| Formula | Space group | Functional | Onset of direct absorption at 1 per μm [eV] | Calculated onset above band gap [eV] | Onset of direct absorption at 10 per μm [eV] | Direct absorption at 589 nm [per μm] | Efficiency of an ideal solar cell 0.5 μm thick by direct absorption [%] |
|---|---|---|---|---|---|---|---|
| ZnNpBr₆ | No. 162 | r2SCAN+rVV10 shifted to the HSE06 gap | 3.15 | 0.34 | 3.86 | 0.00 | 2.6 |
| Na₂SnF₄ | No. 15 | r2SCAN shifted to the HSE06 gap | 5.59 | 0.22 | 5.70 | 0.00 | 0.0 |
| NiPd(NH₃)₄(C₂O₄)₂·4H₂O | No. 23 | r2SCAN+U+rVV10 shifted to the HSE06 gap | 5.51 | 0.56 | 5.99 | 0.00 | 0.0 |
| KLi₂RhF₆ | No. 15 | r2SCAN shifted to the HSE06 gap | 4.69 | 0.14 | 7.74 | 0.00 | 0.0 |
| Gd2NiO4 | I4/mmm | r2SCAN+U shifted to the HSE06 gap | 3.68 | 0.95 | 4.79 | 0.00 | 0.5 |
| Cs₂MgNiCl₆ | No. 164 | r2SCAN+U+rVV10 shifted to the HSE06 gap | 4.69 | 0.17 | 5.05 | 0.00 | 0.0 |
| C₁₀H₁₁Cl₂N₃Pd | No. 2 | r2SCAN+rVV10 shifted to the HSE06 gap | 4.29 | 0.14 | 4.63 | 0.00 | 0.0 |
| CsAcSe₂ | No. 166 | r2SCAN+rVV10 shifted to the HSE06 gap | 3.39 | 0.20 | 3.58 | 0.00 | 1.6 |
| Cs₂LiTiF₆ | No. 12 | r2SCAN+U shifted to the HSE06 gap | 7.69 | 4.42 | 8.04 | 0.00 | 0.3 |
| CrTa₂O₅N | No. 1 | r2SCAN+U shifted to the HSE06 gap | 3.53 | 0.39 | 3.73 | 0.00 | 1.6 |
| MgV₂(PO₄)₂ | No. 15 | r2SCAN+U shifted to the HSE06 gap | 3.58 | 0.40 | 5.90 | 0.00 | 0.5 |
| YAlTiO₅ | No. 55 | r2SCAN shifted to the HSE06 gap | 5.47 | 0.26 | 5.71 | 0.00 | 0.0 |
| Cs₂HBO₂ | No. 36 | r2SCAN shifted to the HSE06 gap | 5.30 | 0.13 | 5.64 | 0.00 | 0.0 |
| Ca₂AlVO₆ | No. 14 | r2SCAN shifted to the HSE06 gap | 3.12 | 0.13 | 3.38 | 0.00 | 3.3 |
| C₁₈H₂₆CuN₄O₄S₂ | No. 2 | r2SCAN+rVV10 shifted to the HSE06 gap | 4.64 | 0.81 | 5.14 | 0.00 | 0.0 |
| RbBaMnO₄ | No. 62 | r2SCAN+U shifted to the HSE06 gap | 3.58 | 0.08 | 3.82 | 0.00 | 1.0 |
| ordered K₀.₂₅Na₀.₇₅AlGeO₄ | No. 4 | r2SCAN shifted to the HSE06 gap | 6.31 | 0.54 | 6.81 | 0.00 | 0.0 |
| Tl₂GaF₅ | No. 63 | r2SCAN shifted to the HSE06 gap | 5.28 | 0.09 | 5.64 | 0.00 | 0.0 |
| NaPbScCl₆ | No. 163 | r2SCAN shifted to the HSE06 gap + SOC | 4.91 | 0.01 | 4.91 | 0.00 | 0.0 |
| Zn2(SeO3)F2 | Pnma | r2SCAN shifted to the HSE06 gap | 6.19 | 0.00 | 6.56 | 0.00 | 0.0 |
| Ba₃ScIrO₆ | No. 167 | r2SCAN shifted to the HSE06 gap | 3.55 | 0.00 | 3.78 | 0.00 | 1.0 |
| PuOF₂ | No. 15 | r2SCAN shifted to the HSE06 gap | 2.80 | 0.02 | 3.11 | 0.00 | 6.9 |
| CsTlSO4 | Cmcm | r2SCAN shifted to the HSE06 gap | 4.58 | 0.05 | 5.85 | 0.00 | 0.0 |
| AgZnGaF₆ | No. 163 | r2SCAN shifted to the HSE06 gap | 4.81 | 0.69 | 7.63 | 0.00 | 0.0 |
| MgCoSi₂O₆ | No. 15 | r2SCAN+U shifted to the HSE06 gap | 4.68 | 0.14 | 6.99 | 0.00 | 0.0 |
| K2PS5 | P-1 | r2SCAN+rVV10 shifted to the HSE06 gap | 3.17 | 0.10 | 3.70 | 0.00 | 3.1 |
| Cs₄HBrCl₂ | No. 10 | r2SCAN+rVV10 shifted to the HSE06 gap | 4.54 | 0.24 | 4.75 | 0.00 | 0.0 |
| Ca2NpO5 | Cmcm | r2SCAN shifted to the HSE06 gap | 3.99 | 0.10 | 5.11 | 0.00 | 0.0 |
| KLiSeCl₆ | No. 149 | r2SCAN+rVV10 shifted to the HSE06 gap | 3.85 | 0.02 | 3.86 | 0.00 | 0.2 |
| MgVSi₂O₆ | No. 15 | r2SCAN+U shifted to the HSE06 gap | 4.80 | 1.70 | 5.62 | 0.00 | 0.2 |
| P2Te3O11 | P21/c | r2SCAN shifted to the HSE06 gap | 4.88 | 0.01 | 5.22 | 0.00 | 0.0 |
| CsBiBeS3 | P21/m | r2SCAN+rVV10 shifted to the HSE06 gap | 2.92 | 0.33 | 3.60 | 0.00 | 4.6 |